DFT results

Task: estimate the r²SCAN result for CuSrGe2 [#63].
Answer: elastic constant (C66) 21.8 GPa

Task: estimate the r2SCAN+rVV10 shifted to the HSE06 gap result for TaSe4Cl6 [#2].
Answer: refractive index at 589 nm (at 27° from a) 1.94, refractive index at 589 nm (at 27° from b) 2.49 and refractive index at 589 nm (at 52° from c) 2.66

Q: What does r2SCAN+rVV10 with HSE06 band edges give for a hexagonal V2AlC(0001) contact to rhombohedral GeTe(11-20) (remark: this method failed a lab check: a barrier's change between two metals on one substrate)?
A: The hole barrier is 0.22 eV.

Task: estimate the HSE06 + SOC result for electrons in SrSb2F12 [P-1].
Answer: Seebeck coefficient at 300 K (doping 1e+21 per cm³) -24 μV/K